When an O vacancy with 2 N in place of 2 O beside it near the interface of monoclinic HfO2(001) on amorphous SiO2 (0.2 Å from interface 1 in m-HfO₂) is calculated with TASK (remark: one site in one model; the defect moves or rebonds away from this site; includes a wider rearrangement of the stack; the same calculation in HSE06 missed its lab check), the height of the 0/-2 charge-state transition level above the valence band maximum of monoclinic HfO₂ is 4.39 eV.